Calculated properties

When cubic MgSiCo2 [Fm-3m] is calculated with MS1, the density of electronic states g(E) within roughly 0.2 eV on either side of the Fermi level is 0.402 states/eV per atom and the mean magnitude of the group velocity on the Fermi surface is 2.456 10⁵ m/s.
When tetragonal CaScIn6 [P4/mmm] is calculated with WC, the density of electronic states g(E) within roughly 0.2 eV on either side of the Fermi level is 0.553 states/eV per atom.
We ran TASK on tetragonal Co3Pd5 [P4/mmm] and found that its density of electronic states g(E) within roughly 0.2 eV on either side of the Fermi level is 0.838 states/eV per atom, its spin polarization P close to the Fermi level is -72.74 % and its highest spin magnetic moment among all atomic sites is 2.245 Bohr magnetons.
We ran vdW-DF-cx on monoclinic InAg2Sn4 [C2/m] (at the lattice parameters of PdAg2Sn4) and found that its density of electronic states g(E) within roughly 0.2 eV on either side of the Fermi level is 0.405 states/eV per atom.
When Zr4PdSi4 [C2/m] is calculated with PBEsol, the density of electronic states g(E) within roughly 0.2 eV on either side of the Fermi level is 0.538 states/eV per atom.
We ran optB86b-vdW on Ta3Hf3GeSi2 [P-62m] and found that its density of electronic states g(E) within roughly 0.2 eV on either side of the Fermi level is 0.516 states/eV per atom.
We ran r²SCAN+rVV10+SOC on BaAgCuSb2 [P4/nmm] and found that its density of electronic states g(E) within roughly 0.2 eV on either side of the Fermi level is 0.356 states/eV per atom.
We ran PBEsol on orthorhombic Sc6TeSe [Amm2] ((001) biaxial strain, ε = +1%) (remark: doubtful: the average over energy may be far from the value at the Fermi level itself, and can even change the other way) and found that its density of electronic states g(E) within roughly 0.2 eV on either side of the Fermi level is 1.164 states/eV per atom.
When orthorhombic Rh5Cu2 [Immm] (+2.4% strain applied along the [001] axis) is calculated with SCAN+rVV10 (remark: doubtful: the average over energy may be far from the value at the Fermi level itself, and can even change the other way), the density of electronic states g(E) within roughly 0.2 eV on either side of the Fermi level is 1.231 states/eV per atom.
When LaZnGe [P63/mmc] (on the lattice of CaZnGe) is calculated with OFR2, the density of electronic states g(E) within roughly 0.2 eV on either side of the Fermi level is 0.803 states/eV per atom.
When hexagonal WNi3 [P63/mmc] (+3.6% biaxial strain parallel to (11-20), zero out-of-plane strain) is calculated with PBEsol, the density of electronic states g(E) within roughly 0.2 eV on either side of the Fermi level is 0.930 states/eV per atom, the strain energy is 50.18 meV/atom and the mean in-plane stress (negative in compression) is 18.06 GPa.
When tetragonal V5Mo2 [I4/mmm] is calculated with r²SCAN+rVV10, the density of electronic states g(E) within roughly 0.2 eV on either side of the Fermi level is 1.188 states/eV per atom.
We ran SOGGA on tetragonal Fe2NiZnN [P4/mmm] and found that its density of electronic states g(E) within roughly 0.2 eV on either side of the Fermi level is 0.742 states/eV per atom, its spin polarization P close to the Fermi level is -20.70 %, its G_Hill is 100.3 GPa, its Young's modulus (Voigt–Reuss–Hill average) is 258.4 GPa, its elastic constant C11 is 392.8 GPa and its elastic constant C12 is 86.47 GPa.
When rhombohedral Sc4NiAu2Ga [R-3m] is calculated with PBEsol, the density of electronic states g(E) within roughly 0.2 eV on either side of the Fermi level is 0.691 states/eV per atom, the G_Hill is 38.41 GPa, the Young's modulus (Voigt–Reuss–Hill average) is 103.2 GPa, the elastic constant C11 is 166.6 GPa, the elastic constant C12 is 92.72 GPa and the elastic constant C13 is 69.93 GPa.
When tetragonal La2NiAl4Ge2 [I4/mmm] is calculated with HSE06, the density of electronic states g(E) within roughly 0.2 eV on either side of the Fermi level is 0.344 states/eV per atom.
We ran rMS-RPBEl on hexagonal LaZnPb [P63mc] and found that its density of electronic states g(E) within roughly 0.2 eV on either side of the Fermi level is 0.639 states/eV per atom.
We ran HSE06 on Hf4N3 [C2/m] (-2% biaxial strain in the (001) plane) and found that its density of electronic states g(E) within roughly 0.2 eV on either side of the Fermi level is 0.292 states/eV per atom, its strain energy is 14.85 meV/atom and its mean in-plane stress (negative in compression) is -9.338 GPa.
We ran HSE06 on bcc vanadium ((111) biaxial strain, ε = +1%) and found that its density of electronic states g(E) within roughly 0.2 eV on either side of the Fermi level is 1.205 states/eV per atom, its mean magnitude of the group velocity on the Fermi surface is 5.503 10⁵ m/s, its strain energy is -4.280 meV/atom and its mean in-plane stress (negative in compression) is -7.672 GPa.
We ran r²SCAN+rVV10 on tetragonal Pt5GeP [P4/mmm] (at the lattice parameters of Pt5SnP) and found that its density of electronic states g(E) within roughly 0.2 eV on either side of the Fermi level is 0.435 states/eV per atom.
We ran HSE06 on tetragonal Ta3Mo4 [I4/mmm] and found that its density of electronic states g(E) within roughly 0.2 eV on either side of the Fermi level is 0.462 states/eV per atom.
We ran HSE06 on tetragonal YPd5Al4 [P4/mmm] (-0.75% strain applied along the [100] axis) (remark: doubtful) and found that its density of electronic states g(E) within roughly 0.2 eV on either side of the Fermi level is 0.313 states/eV per atom.
When rhombohedral VHfTaSe6 [R3] is calculated with v2-sregTM, the density of electronic states g(E) within roughly 0.2 eV on either side of the Fermi level is 0.412 states/eV per atom, the spin polarization P close to the Fermi level is 69.51 % and the highest spin magnetic moment among all atomic sites is 1.664 Bohr magnetons.
We ran LDA on Co5Ga4Al [P4/mmm] (+1.5% uniaxial strain along [110]) (remark: doubtful: the average over energy may be far from the value at the Fermi level itself, and can even change the other way) and found that its density of electronic states g(E) within roughly 0.2 eV on either side of the Fermi level is 0.629 states/eV per atom.
When tetragonal ScPtAg2 [P4/mmm] is calculated with r²SCAN+SOC, the density of electronic states g(E) within roughly 0.2 eV on either side of the Fermi level is 0.591 states/eV per atom.
When W2Co3PtNi2 [Pmm2] (-1.5% uniaxial strain along [001]) is calculated with HSE06, the density of electronic states g(E) within roughly 0.2 eV on either side of the Fermi level is 0.438 states/eV per atom, the strain energy is 2.147 meV/atom and the uniaxial normal stress (compression negative) is -4.269 GPa.
When monoclinic ZrTaSe4 [C2/m] is calculated with rMGGAC, the density of electronic states g(E) within roughly 0.2 eV on either side of the Fermi level is 0.368 states/eV per atom.
We ran PBEsol on D022 NbPd3 ((110) biaxial strain, ε = -3%) and found that its density of electronic states g(E) within roughly 0.2 eV on either side of the Fermi level is 0.462 states/eV per atom, its mean magnitude of the group velocity on the Fermi surface is 4.553 10⁵ m/s, its strain energy is 37.42 meV/atom and its mean in-plane stress (negative in compression) is -13.37 GPa.
When tetragonal Zn2InBi2 [I4/mmm] (at the lattice parameters of Zn2InSb2) is calculated with HSE06, the density of electronic states g(E) within roughly 0.2 eV on either side of the Fermi level is 0.294 states/eV per atom.
When rhombohedral Au2AgSn4 [R-3m] (under an applied pressure of 3 GPa) is calculated with r2SCAN, the density of electronic states g(E) within roughly 0.2 eV on either side of the Fermi level is 0.371 states/eV per atom.
We ran LDA on Sc2RuAu [Fm-3m] and found that its density of electronic states g(E) within roughly 0.2 eV on either side of the Fermi level is 0.576 states/eV per atom and its mean magnitude of the group velocity on the Fermi surface is 5.711 10⁵ m/s.
When In5N2Sb3 [Imm2] (at 2 GPa) is calculated with v2-sregTM, the density of electronic states g(E) within roughly 0.2 eV on either side of the Fermi level is 0.261 states/eV per atom.
When tetragonal Gd2CoAl4Si2 [I4/mmm] is calculated with r2SCAN, the density of electronic states g(E) within roughly 0.2 eV on either side of the Fermi level is 0.305 states/eV per atom, the spin polarization P close to the Fermi level is -18.42 % and the highest spin magnetic moment among all atomic sites is 6.863 Bohr magnetons.